First-principles data

crystal; symmetry; case; functional; atomic volume [Å^3/atom]
Zr2(CN2)N2; Immm, no. 71; no spin; r2SCAN+rVV10; 15.1